Relaxed structures from a DFT study of O on P's site next to Si on Ga's site in GaP (F-43m)

They can include metastable forms, forms that only their symmetry keeps from distorting, and reference structures, such as a clean host or a free molecule. Many lattices were held, and may come from another functional. Learned potentials proposed many of the starting structures, and made any amorphous part.

A supercell with the defect (31 Ga, 1 O, 31 P and 1 Si atoms), relaxed in r2SCAN:
64
Lattice="0 0 10.9039 0 10.9039 0 -10.9039 0 0" pbc="T T T"
Ga -10.889 10.867 0.036
Ga -2.701 2.788 0.073
Ga -0.066 5.463 0.066
Ga -2.689 8.142 0.06
P -6.786 4.066 1.341
P -6.832 9.581 1.323
P -4.036 1.334 1.378
P -9.57 1.396 1.363
P -9.495 6.842 1.368
P -4.11 6.824 1.386
P -1.46 4.264 1.547
P -1.224 9.369 1.535
Ga -8.174 0.044 2.687
Ga -5.433 2.702 2.727
Ga -0.048 2.778 2.711
Ga -8.12 5.436 2.717
Ga -5.49 8.219 2.685
Ga -2.689 10.844 2.762
Si -10.695 8.024 2.88
Ga -2.825 5.803 3.115
O -0.356 6.95 3.955
P -6.814 1.354 4.096
P -1.361 1.366 4.088
P -9.501 4.074 4.051
P -4.14 4.088 4.116
P -6.791 6.811 4.092
P -9.495 9.536 4.062
P -4.11 9.517 4.08
Ga -2.824 7.789 5.101
Ga -10.754 5.605 5.299
Ga -2.723 2.758 5.438
Ga -0.066 10.838 5.441
Ga -5.422 0.006 5.457
Ga -8.204 2.693 5.459
Ga -5.513 5.396 5.508
Ga -8.12 8.186 5.467
P -1.459 9.357 6.64
P -1.329 4.216 6.688
P -9.59 1.328 6.797
P -4.055 1.368 6.819
P -4.14 6.788 6.816
P -9.501 6.853 6.829
P -6.786 9.563 6.837
P -6.87 4.044 6.859
Ga -0.026 2.766 8.138
Ga -2.723 5.466 8.145
Ga -0.047 8.193 8.126
Ga -2.7 10.831 8.116
Ga -8.19 0.015 8.171
Ga -5.435 2.716 8.188
Ga -8.204 5.445 8.21
Ga -5.433 8.177 8.202
P -6.813 1.362 9.542
P -4.055 4.085 9.535
P -6.814 6.808 9.55
P -1.361 6.816 9.537
P -9.57 9.541 9.508
P -1.37 1.354 9.55
P -9.591 4.107 9.576
P -4.036 9.526 9.57
Ga -5.416 0.015 10.889
Ga -8.19 2.732 10.888
Ga -5.423 5.447 10.898
Ga -8.174 8.217 10.86

A supercell with the defect (31 Ga, 1 O, 31 P and 1 Si atoms), relaxed in HSE06:
64
Lattice="0 0 10.9039 0 10.9039 0 -10.9039 0 0" pbc="T T T"
Ga -10.893 10.87 0.034
Ga -2.701 2.79 0.075
Ga -0.066 5.461 0.07
Ga -2.688 8.14 0.061
P -6.786 4.067 1.34
P -6.833 9.58 1.324
P -4.036 1.332 1.379
P -9.572 1.396 1.362
P -9.495 6.843 1.368
P -4.109 6.823 1.387
P -1.222 9.368 1.535
P -1.463 4.266 1.551
Ga -8.175 0.044 2.686
Ga -5.434 2.701 2.727
Ga -0.047 2.779 2.712
Ga -8.118 5.437 2.718
Ga -5.487 8.218 2.686
Ga -2.688 10.843 2.764
Si -10.69 8.031 2.873
Ga -2.826 5.803 3.12
O -0.348 6.959 3.945
P -6.816 1.354 4.096
P -1.36 1.366 4.089
P -9.502 4.077 4.051
P -4.141 4.084 4.117
P -6.789 6.811 4.093
P -9.495 9.536 4.061
P -4.109 9.517 4.081
Ga -2.826 7.784 5.101
Ga -10.757 5.616 5.288
Ga -2.721 2.758 5.44
Ga -0.066 10.834 5.443
Ga -5.423 0.006 5.457
Ga -8.204 2.694 5.459
Ga -5.511 5.394 5.51
Ga -8.118 8.185 5.467
P -1.463 9.353 6.638
P -1.325 4.22 6.684
P -9.591 1.327 6.797
P -4.056 1.368 6.819
P -4.141 6.787 6.82
P -9.502 6.853 6.827
P -6.786 9.563 6.837
P -6.871 4.044 6.86
Ga -0.025 2.767 8.137
Ga -2.721 5.463 8.146
Ga -0.047 8.192 8.125
Ga -2.701 10.829 8.114
Ga -8.19 0.014 8.173
Ga -5.436 2.715 8.189
Ga -8.204 5.445 8.21
Ga -5.433 8.177 8.203
P -6.814 1.361 9.543
P -1.373 1.356 9.548
P -4.056 4.085 9.535
P -1.36 6.815 9.538
P -9.572 9.542 9.508
P -9.591 4.107 9.577
P -6.816 6.808 9.55
P -4.036 9.525 9.572
Ga -5.417 0.013 10.891
Ga -8.19 2.731 10.889
Ga -5.423 5.447 10.898
Ga -8.175 8.218 10.86

A supercell with the defect (31 Ga, 1 O, 31 P and 1 Si atoms), relaxed in PBEsol:
64
Lattice="0 0 10.9039 0 10.9039 0 -10.9039 0 0" pbc="T T T"
Ga -10.89 10.873 0.03
Ga -2.704 2.788 0.073
Ga -0.067 5.462 0.068
Ga -2.689 8.143 0.059
P -6.784 4.067 1.341
P -6.828 9.575 1.329
P -4.038 1.333 1.379
P -9.569 1.396 1.362
P -9.496 6.837 1.368
P -4.101 6.818 1.389
P -1.465 4.263 1.548
P -1.224 9.377 1.527
Ga -8.174 0.041 2.687
Ga -5.433 2.702 2.728
Ga -0.046 2.777 2.709
Ga -8.118 5.437 2.72
Ga -5.479 8.214 2.689
Ga -2.689 10.845 2.761
Si -10.704 8.029 2.875
Ga -2.803 5.794 3.112
O -0.406 6.952 3.952
P -6.815 1.355 4.097
P -1.36 1.367 4.088
P -9.503 4.077 4.051
P -4.136 4.089 4.113
P -6.786 6.81 4.094
P -9.495 9.536 4.067
P -4.101 9.514 4.085
Ga -2.803 7.792 5.11
Ga -10.764 5.61 5.294
Ga -2.722 2.758 5.438
Ga -0.067 10.836 5.442
Ga -5.421 0.006 5.456
Ga -8.204 2.694 5.46
Ga -5.508 5.395 5.509
Ga -8.118 8.184 5.467
P -1.465 9.356 6.641
P -1.329 4.219 6.685
P -9.591 1.326 6.797
P -4.054 1.369 6.818
P -4.136 6.791 6.815
P -9.503 6.853 6.827
P -6.784 9.563 6.837
P -6.869 4.044 6.86
Ga -0.024 2.769 8.135
Ga -2.722 5.466 8.146
Ga -0.046 8.195 8.126
Ga -2.704 10.831 8.116
Ga -8.189 0.015 8.171
Ga -5.435 2.716 8.188
Ga -8.204 5.444 8.209
Ga -5.433 8.176 8.202
P -6.813 1.361 9.542
P -1.374 1.358 9.545
P -4.055 4.085 9.534
P -6.815 6.807 9.549
P -1.36 6.816 9.537
P -9.569 9.542 9.508
P -9.59 4.107 9.577
P -4.038 9.525 9.571
Ga -5.419 0.013 10.891
Ga -8.189 2.733 10.889
Ga -5.421 5.448 10.897
Ga -8.174 8.217 10.863

A supercell with the defect (31 Ga, 1 O, 31 P and 1 Si atoms), relaxed in RPBE:
64
Lattice="0 0 10.9039 0 10.9039 0 -10.9039 0 0" pbc="T T T"
Ga -10.894 10.873 0.031
Ga -2.697 2.792 0.079
Ga -0.07 5.463 0.075
Ga -2.686 8.142 0.063
P -6.784 4.067 1.341
P -6.828 9.579 1.325
P -4.032 1.331 1.379
P -9.573 1.398 1.361
P -9.497 6.845 1.37
P -4.095 6.816 1.394
P -1.216 9.373 1.531
P -1.472 4.273 1.558
Ga -8.175 0.046 2.685
Ga -5.431 2.7 2.726
Ga -0.051 2.781 2.707
Ga -8.117 5.441 2.719
Ga -5.479 8.218 2.686
Ga -2.686 10.841 2.761
Si -10.702 8.039 2.864
Ga -2.795 5.807 3.132
O -0.429 6.968 3.936
P -9.503 4.076 4.05
P -6.813 1.353 4.097
P -1.358 1.366 4.088
P -4.135 4.088 4.112
P -6.782 6.811 4.093
P -9.497 9.534 4.058
P -4.095 9.51 4.088
Ga -2.795 7.772 5.097
Ga -10.767 5.6 5.304
Ga -2.723 2.755 5.437
Ga -0.07 10.829 5.441
Ga -5.416 0.004 5.457
Ga -8.206 2.691 5.46
Ga -5.508 5.392 5.512
Ga -8.117 8.185 5.463
P -1.472 9.346 6.631
P -1.331 4.217 6.687
P -9.596 1.324 6.797
P -4.051 1.367 6.821
P -4.135 6.792 6.816
P -9.503 6.854 6.828
P -6.784 9.563 6.837
P -6.872 4.042 6.862
Ga -0.029 2.767 8.137
Ga -2.723 5.467 8.148
Ga -0.051 8.197 8.123
Ga -2.697 10.825 8.112
Ga -8.189 0.016 8.17
Ga -5.434 2.716 8.188
Ga -8.206 5.444 8.213
Ga -5.431 8.178 8.203
P -6.813 1.361 9.543
P -1.375 1.356 9.547
P -4.051 4.082 9.536
P -1.358 6.816 9.538
P -9.573 9.543 9.505
P -9.596 4.107 9.58
P -6.813 6.807 9.551
P -4.032 9.525 9.573
Ga -5.414 0.015 10.889
Ga -8.189 2.733 10.888
Ga -5.416 5.447 10.9
Ga -8.175 8.219 10.858
